Simulation summary

When the Si–Sn oxidation reaction between HO2⁻ and the SiF3–SnH3 molecular cluster model of SiGeSn in aqueous solution (3 more waters included explicitly, 1 mol dm⁻³ etchant, oxidation proceeds stepwise) is calculated with ωB97M-V/SMD//B3LYP-D4 (remark: this method missed its lab check), the Gibbs free energy of the reactant complex relative to the separated reactants at 25 °C is 17.4 kJ/mol, the Gibbs free energy of the first transition state (Si-O bond formation and H transfer) relative to the separated reactants at 25 °C is 19.5 kJ/mol, the free energy of intermediate 1 (adduct) at 25 °C with respect to the separated reactants is -59.2 kJ/mol, the Gibbs free energy change ΔG on going from the separated reactants to the second TS (Si–Sn scission) at 25 °C is -37.3 kJ/mol, the second-intermediate free energy referenced to the free reactants (bond broken, entering group bonded to the centre, 25 °C) is -58.1 kJ/mol and the ΔG(INT3) vs. separated reactants (bond broken, new group on the center, 25 °C) is -49.1 kJ/mol.

When the cleavage by aqueous HF of the Zr–N bond in a ZrF3-NHZr(OH)3 cluster modeling the oxidized surface of zirconium nitride (1 M etchant, 3 more waters treated explicitly, bond from the metal to the incoming group forms first) is calculated with LC-ωPBE-D3(BJ)/SMD//B3LYP-D4 (remark: this method missed its lab check; includes the metal's uptake of water; the metal may hold too few waters; forms with a further bridge, which can be much lower, were left out), the Gibbs free energy of the reactant complex relative to the separated reactants at 25 °C is -158.0 kJ/mol, the Gibbs free energy of the first transition state (Zr-F bond formation) relative to the separated reactants at 25 °C is -127.4 kJ/mol, the Gibbs free energy of the intermediate (bond intact, new non-water ligand on the metal) relative to the separated reactants at 25 °C is -214.8 kJ/mol, the Gibbs free energy change ΔG on going from the separated reactants to the second TS (Zr–N scission) at 25 °C is -150.5 kJ/mol and the free energy of the product complex with respect to the isolated reactants at 25 °C is -249.0 kJ/mol.

We ran ωB97M-V/C-PCM//B3LYP-D4 on the aqueous oxidation of the Si-H bond of Si(NH2)3-H (a cluster model of hydrogen-rich nitride or polysilazane) by H2O2 (3 more waters included explicitly, 1 mol dm⁻³ etchant, oxidation proceeds stepwise) (remark: this method missed its lab check) and found that its Gibbs free energy of the reactant complex relative to the separated reactants at 25 °C is 22.5 kJ/mol, its free energy of intermediate 1 (adduct) at 25 °C with respect to the separated reactants is -9.0 kJ/mol, its ΔG of TS2 vs. separated reactants (H transfer, 25 °C) is 10.2 kJ/mol, its Gibbs free energy of the second intermediate (adduct) relative to the separated reactants at 25 °C is 13.8 kJ/mol, its Gibbs free energy of TS3 (Si-O bond formation) relative to the separated reactants at 25 °C is 58.5 kJ/mol and its relative Gibbs energy of intermediate 3 (adduct, 25 °C, separated reactants = 0) is 62.8 kJ/mol.

We ran PBE0-D3(BJ)/SMD//B3LYP-D4 on the aqueous cleavage of the Hf-O bond of Hf(OH)3-OZr(OH)3 (a cluster model of doped or mixed HfO2) by OH⁻ (3 additional explicit water molecules, 1 M etchant, hydrolysis) (remark: this method missed its lab check; includes the metal's uptake of water; the metal may hold too few waters; forms with a further bridge, which can be much lower, were left out) and found that its Gibbs free energy of the reactant complex relative to the separated reactants at 25 °C is -82.0 kJ/mol, its Gibbs free energy of activation for Hf–O bond cleavage at 25 °C relative to the separated reactants is -37.4 kJ/mol and its free energy of the product complex with respect to the isolated reactants at 25 °C is -60.4 kJ/mol.

When the aqueous cleavage of the Al-O bond of [Al(OH)3-OSi(OH)3]⁻ (a cluster model of a silicate of Al) by H2O2 (keeping its O-O bond) (3 further explicit waters, etchant at 1 mol/L, a path on which the metal first binds the new group) is calculated with PBE0-D3(BJ)/SMD//B3LYP-D4 (remark: this method missed its lab check; includes the metal's uptake of water; the metal may hold too few waters; forms with a further bridge, which can be much lower, were left out), the Gibbs free energy of the reactant complex relative to the separated reactants at 25 °C is -10.2 kJ/mol, the free energy of activation from the separated reactants to the first transition state at 25 °C (Al–O bond formation with 3 hydrogen transfers) is 63.3 kJ/mol, the Gibbs free energy of the first intermediate (bond intact, new non-water ligand on the metal) relative to the separated reactants at 25 °C is 1.7 kJ/mol, the G(TS2, 2 H transfers) − G(separated reactants) at 25 °C is 61.5 kJ/mol, the G(INT2) − G(separated reactants) at 25 °C (bond intact, new non-aqua ligand on the metal) is 49.7 kJ/mol and the free energy of the product complex with respect to the isolated reactants at 25 °C is 21.4 kJ/mol.

When Al–O bond cleavage in Al(OH)2(H2O)-OAl(OH)2(H2O) (a cluster model of Al2O3) by HCl in aqueous solution (1 M pre-complexed etchant, +3 explicit H2O, new metal-ligand bond forms first) is calculated with LC-ωPBE-D3(BJ)/SMD//B3LYP-D4 (remark: this method missed its lab check; includes the metal's uptake of water; the metal may hold too few waters; forms with a further bridge, which can be much lower, were left out), the Gibbs free energy of the reactant complex relative to the separated reactants at 25 °C is -52.5 kJ/mol, the Gibbs free energy of the first transition state (Al-Cl bond formation) relative to the separated reactants at 25 °C is -7.7 kJ/mol, the Gibbs free energy of the intermediate (bond intact, new non-water ligand on the metal) relative to the separated reactants at 25 °C is -35.3 kJ/mol, the Gibbs free energy change ΔG on going from the separated reactants to the second TS (Al–O scission) at 25 °C is 5.3 kJ/mol and the free energy of the product complex with respect to the isolated reactants at 25 °C is -17.8 kJ/mol.

When Si–O bond cleavage in Si(OSiH3)F2-OSiH3 (a cluster model of SiO2) by HF in aqueous solution (microsolvated by 4 extra waters, 1 mol/L etchant, associative route) is calculated with LC-ωPBE-D3(BJ)/SMD//B3LYP-D4 (remark: this method missed its lab check), the Gibbs free energy of the reactant complex relative to the separated reactants at 25 °C is 29.7 kJ/mol, the Gibbs free energy of the first transition state (Si-F bond formation) relative to the separated reactants at 25 °C is 39.4 kJ/mol, the free energy of intermediate 1 (adduct) at 25 °C with respect to the separated reactants is 18.1 kJ/mol, the Gibbs free energy of TS2 (Si–O bond formation) relative to the separated reactants at 25 °C is 48.2 kJ/mol, the Gibbs free energy of the second intermediate (adduct) relative to the separated reactants at 25 °C is 42.3 kJ/mol and the relative Gibbs energy of intermediate 3 (adduct, 25 °C, separated reactants = 0) is 30.8 kJ/mol.

We ran ωB97M-V/C-PCM//B3LYP-D4 on Ge–Te bond cleavage in GeH2(OH)-TeGeH3 (a cluster model of GeTe) by HBr in aqueous solution (extra explicit H2O: 3, etchant: 1 mol/L, preassociated, pathway: direct, no adduct) (remark: this method missed its lab check) and found that its Gibbs free energy of the reactant complex relative to the separated reactants at 25 °C is 21.4 kJ/mol and its free energy of the product complex with respect to the isolated reactants at 25 °C is 54.5 kJ/mol.

When Ga-P bond oxidation in an aqueous medium with Br2 as the oxidizing agent (GaP represented by a Ga(OH)2(H2O)-PH2 cluster) (3 more waters included explicitly, 1 mol dm⁻³ etchant, oxidation proceeds stepwise) is calculated with LC-ωPBE-D3(BJ)/SMD//B3LYP-D4 (remark: this method missed its lab check; includes the metal's uptake of water; the metal may hold too few waters), the Gibbs free energy of the reactant complex relative to the separated reactants at 25 °C is 7.9 kJ/mol, the Gibbs energy of the first intermediate relative to the separated reactants (with the bond whole and no new group other than water on the metal after the oxidant has split, 25 °C) is -156.3 kJ/mol, the Gibbs energy of the second intermediate relative to the separated reactants (with the bond whole and no new group other than water on the metal after the oxidant has split, 25 °C) is -170.1 kJ/mol, the Gibbs energy of the third intermediate relative to the separated reactants (with the bond whole and a new group other than water on the metal after the oxidant has split, 25 °C) is -178.1 kJ/mol, the relative Gibbs energy of TS4 (Ga-P bond breaking, 25 °C, separated reactants set to zero) is -163.9 kJ/mol and the free energy of the product complex with respect to the isolated reactants at 25 °C is -291.4 kJ/mol.

We ran ωB97M-V/SMD//B3LYP-D4 on the aqueous oxidation of the Si-Si bond of SiH2-SiH2 in the ring SiH2(SiH2)5 (a cluster model of amorphous silicon) by HO2⁻ (3 more waters included explicitly, 1 mol dm⁻³ etchant, oxidation proceeds stepwise) (remark: this method missed its lab check) and found that its Gibbs free energy of the reactant complex relative to the separated reactants at 25 °C is 25.2 kJ/mol, its Gibbs free energy of the first transition state (Si-O bond formation) relative to the separated reactants at 25 °C is 32.9 kJ/mol, its ΔG(separated reactants → intermediate adduct) at 25 °C is 15.2 kJ/mol, its G(TS2) − G(separated reactants) for Si–O bond making, Si–Si and O–O bond breaking and H transfer at 25 °C is 48.1 kJ/mol and its free energy of the product complex with respect to the isolated reactants at 25 °C is -481.5 kJ/mol.

When the aqueous cleavage of the B-N bond of B(OH)2-NHB(NH2)2 (a cluster model of boron nitride) by HF (microsolvated by 3 extra waters, 1 mol/L etchant, associative route) is calculated with r²SCAN-D4/SMD//B3LYP-D4 (remark: this method missed its lab check), the Gibbs free energy of the reactant complex relative to the separated reactants at 25 °C is 2.0 kJ/mol, the Gibbs free energy of the first transition state (B-F bond formation) relative to the separated reactants at 25 °C is 54.6 kJ/mol, the ΔG(separated reactants → intermediate adduct) at 25 °C is -12.4 kJ/mol, the Gibbs free energy change ΔG on going from the separated reactants to the second TS (B–N scission) at 25 °C is 6.3 kJ/mol and the free energy of the product complex with respect to the isolated reactants at 25 °C is -18.4 kJ/mol.

When the aqueous cleavage of the Si-N bond of Si(NH2)3-NHSiH3 (a cluster model of silicon nitride) by H2SO4 (3 further explicit waters, etchant at 1 mol/L, its parts already together, associative path) is calculated with ωB97M-V/SMD//B3LYP-D4 (remark: this method missed its lab check), the Gibbs free energy of the reactant complex relative to the separated reactants at 25 °C is -37.0 kJ/mol, the Gibbs free energy of the first transition state (Si-O bond formation) relative to the separated reactants at 25 °C is -33.8 kJ/mol, the free energy of intermediate 1 (adduct) at 25 °C with respect to the separated reactants is -49.4 kJ/mol, the Gibbs free energy of the second intermediate (adduct) relative to the separated reactants at 25 °C is -97.4 kJ/mol, the G_rel of the 3rd TS (H transfer, T = 25 °C, zero at separated reactants) is -96.7 kJ/mol and the relative Gibbs energy of intermediate 3 (adduct, 25 °C, separated reactants = 0) is -102.2 kJ/mol.

We ran ωB97M-V/C-PCM//B3LYP-D4 on hydrolytic cleavage of the silicon–germanium bond of the SiGe model compound Si(GeH3)F2-GeH3 by H2O in an aqueous medium (in neat water with 3 additional explicit waters, associative route) (remark: this method missed its lab check) and found that its Gibbs free energy of the reactant complex relative to the separated reactants at 25 °C is 22.8 kJ/mol, its free energy of activation from the separated reactants to the first transition state at 25 °C (Si–O bond formation with 2 hydrogen transfers) is 62.5 kJ/mol, its free energy of intermediate 1 (adduct) at 25 °C with respect to the separated reactants is 38.0 kJ/mol, its Gibbs free energy change ΔG on going from the separated reactants to the second TS (Si–Ge scission) at 25 °C is 78.2 kJ/mol, its second-intermediate free energy referenced to the free reactants (bond broken, entering group bonded to the centre, 25 °C) is 55.3 kJ/mol and its free energy of the product complex with respect to the isolated reactants at 25 °C is -85.5 kJ/mol.

We ran PBE0-D3(BJ)/SMD//B3LYP-D4 on the aqueous cleavage of the In-P bond of In(OH)2(H2O)-PH2 (a cluster model of InP) by water (4 further explicit waters, in pure water, hydrolysis) (remark: this method missed its lab check; includes the metal's uptake of water; the metal may hold too few waters) and found that its Gibbs free energy of the reactant complex relative to the separated reactants at 25 °C is -9.4 kJ/mol, its Gibbs energy of the first transition state relative to the separated reactants (3 H transfers, 25 °C) is 69.4 kJ/mol, its free-energy change at 25 °C from the separated reactants to the intermediate with the bond unbroken and no new group besides water on the metal is 33.7 kJ/mol and its free energy of the product complex with respect to the isolated reactants at 25 °C is 31.9 kJ/mol.

When hydrolytic cleavage of the silicon–germanium bond of the SiGe model compound SiH2(OH)-GeH3 by H2O in an aqueous medium (in neat water with 3 additional explicit waters, associative route) is calculated with ωB97M-V/SMD//B3LYP-D4 (remark: this method missed its lab check), the Gibbs free energy of the reactant complex relative to the separated reactants at 25 °C is 16.3 kJ/mol, the free energy of intermediate 1 (adduct) at 25 °C with respect to the separated reactants is 94.0 kJ/mol, the second-intermediate free energy referenced to the free reactants (bond broken, entering group bonded to the centre, 25 °C) is 54.7 kJ/mol, the Gibbs free energy of TS3 (2 H transfers) relative to the separated reactants at 25 °C is 64.5 kJ/mol and the free energy of the product complex with respect to the isolated reactants at 25 °C is -76.0 kJ/mol.

We ran PBE0-D3(BJ)/SMD//B3LYP-D4 on the aqueous oxidation of the Si-Ge bond of SiHF2-GeH3 (a cluster model of SiGe) by H2O2 (3 further explicit waters, etchant at 1 mol/L, multistep oxidation) (remark: this method missed its lab check) and found that its Gibbs free energy of the reactant complex relative to the separated reactants at 25 °C is 29.1 kJ/mol, its Gibbs free energy of the first transition state (Si-O bond formation and H transfer) relative to the separated reactants at 25 °C is 30.4 kJ/mol, its ΔG(separated reactants → intermediate adduct) at 25 °C is 29.0 kJ/mol, its Gibbs free energy of TS2 (Ge–O bond formation, Si–Ge and O–O bond cleavage, H transfer) relative to the separated reactants at 25 °C is 47.5 kJ/mol and its free energy of the product complex with respect to the isolated reactants at 25 °C is -433.7 kJ/mol.